{"formula": "LiMn₂O₃(OH)₃", "sg": "No. 8", "xc": "r2SCAN meta-GGA", "net moment [μB/atom]": 0.00}
{"formula": "Cu₂BeSiTe₄", "sg": "No. 121", "xc": "r²SCAN+rVV10", "net moment [μB/atom]": 0.00}